Computed values

r2SCAN and HSE06 gives Ca2CuF6 [Cmce] a wavenumber ν̃ of the most intense IR line of 344 cm^-1, an integrated IR intensity (strongest peak) of 498 km/mol, a summed IR intensity ΣI_IR of 2255 km/mol and a highest polar LO phonon frequency of 568 cm^-1.
r2SCAN predicts that thorium titanate [C2/c] has a wavenumber ν̃ of the most intense IR line of 276 cm^-1, an integrated IR intensity (strongest peak) of 2583 km/mol, a summed IR intensity ΣI_IR of 13854 km/mol and a highest polar LO phonon frequency of 815 cm^-1.
r2SCAN+rVV10 and r2SCAN predicts that CdAlCl4 [P-1] has a wavenumber ν̃ of the most intense IR line of 463 cm^-1, an integrated IR intensity (strongest peak) of 316 km/mol, a summed IR intensity ΣI_IR of 1095 km/mol and a highest polar LO phonon frequency of 536 cm^-1.
r2SCAN+rVV10 and r2SCAN gives MoTe4Br [P-1] a wavenumber ν̃ of the most intense IR line of 72 cm^-1, an integrated IR intensity (strongest peak) of 269 km/mol, a summed IR intensity ΣI_IR of 615 km/mol and a highest polar LO phonon frequency of 277 cm^-1.
r2SCAN+U and HSE06 gives NiFeV4O12 [C2] a wavenumber ν̃ of the most intense IR line of 667 cm^-1, an integrated IR intensity (strongest peak) of 9432 km/mol, a summed IR intensity ΣI_IR of 20016 km/mol and a highest polar LO phonon frequency of 1027 cm^-1.
r2SCAN+U and HSE06 gives Ba2YFe3O8 [P4/mmm] a wavenumber ν̃ of the most intense IR line of 294 cm^-1, an integrated IR intensity (strongest peak) of 4455 km/mol, a summed IR intensity ΣI_IR of 12985 km/mol and a highest polar LO phonon frequency of 690 cm^-1.
r2SCAN predicts that SrAg2F8 [I422] has a wavenumber ν̃ of the most intense IR line of 578 cm^-1, an integrated IR intensity (strongest peak) of 638 km/mol, a summed IR intensity ΣI_IR of 1836 km/mol and a highest polar LO phonon frequency of 631 cm^-1.
r2SCAN predicts that Cs2Th(AsO4)2 [I41/amd] has a wavenumber ν̃ of the most intense IR line of 780 cm^-1, an integrated IR intensity (strongest peak) of 3655 km/mol, a summed IR intensity ΣI_IR of 8239 km/mol and a highest polar LO phonon frequency of 880 cm^-1.
r2SCAN+U and HSE06 predicts that Cr2SnTeO8 [Cmmm] has a wavenumber ν̃ of the most intense IR line of 502 cm^-1, an integrated IR intensity (strongest peak) of 3499 km/mol, a summed IR intensity ΣI_IR of 9655 km/mol and a highest polar LO phonon frequency of 800 cm^-1.
r2SCAN gives Ga8As7P [F-43m] a wavenumber ν̃ of the most intense IR line of 267 cm^-1, an integrated IR intensity (strongest peak) of 2148 km/mol, a summed IR intensity ΣI_IR of 3308 km/mol and a highest polar LO phonon frequency of 344 cm^-1.
r2SCAN+rVV10 and r2SCAN gives YInS3 [P21/m] a wavenumber ν̃ of the most intense IR line of 188 cm^-1, an integrated IR intensity (strongest peak) of 495 km/mol, a summed IR intensity ΣI_IR of 2390 km/mol and a highest polar LO phonon frequency of 409 cm^-1.
r2SCAN predicts that NaPdPS4 [I4/mcm] has a wavenumber ν̃ of the most intense IR line of 581 cm^-1, an integrated IR intensity (strongest peak) of 879 km/mol, a summed IR intensity ΣI_IR of 1910 km/mol and a highest polar LO phonon frequency of 612 cm^-1.